OH2 on S's site in free-standing monolayer 2H-MoS2 was studied in dielectric-dependent range-separated hybrid r2SCAN (remark: a charge is only barely stable), where its most stable charge with Fermi level in mid gap equals 0.00 e, its highest stable charge equals 2 e and its lowest stable charge equals -1 e.